## cubic YB6 (Pm-3m), (100) surface plane
r2SCAN results
work function: 4.51 eV
expt.: YB6 (Pm-3m): work function 2.22 eV (extrapolated to 0 K; increases linearly with temperature, thermionic emission)